With r2SCAN meta-GGA, we obtain for Mo6Nb(0001) surface in R-3m, #166 a surface energy σ of 3.23 J/m².

With r2SCAN meta-GGA, we obtain for Pd12ZrY3(114) surface in P4/mmm, #123 a surface energy σ of 1.60 J/m².

Calculations on Ge2Se3(11-1) surface in P2_1/c, #14 with r2SCAN+rVV10 (remark: perhaps lowered by a distortion) yield a surface energy σ of 0.31 J/m².

With r2SCAN meta-GGA, we obtain for the (21-1) surface of Gd2ZrO5 in P21/c (remark: may be polar) a surface energy σ of 1.14 J/m².